Computed values

DD-RSH-CAM run on zinc-blende indium phosphide (space group F-43m, no. 216), point defect Arᵢ finished: distance from the Ar atom to its nearest neighbour, In (charge 0) = 2.73 Å